Within r²SCAN, Ti6Ge5 (space group Ibam) is found to have a Ti root mean square displacement (1D RMSD) at 0 K of 0.043 Å and a Ge root mean square displacement (1D RMSD) at 0 K of 0.039 Å.